Calculated properties

Crystal & Space group & Case & Theory & Ga Bader charge q (ground state) [e] & Bader charge difference Δq of Ga (defective minus pristine crystal) [e] \\
\hline
wurtzite GaN & P63mc & Al on Ga's site next to interstitial N, charge -1, atom: Ga with 4 N at 1.80 to 1.96 Å, 1.8 Å from the defect & r2SCAN meta-GGA & 1.59 & -0.02 \\